Simulation summary

formula & space group & theory & E_form [eV atom⁻¹] \\
\hline
Nb3KO6F3 & C2 & PBEsol & -2.83 \\
WNb3 & Cmme & r²SCAN & 0.00 \\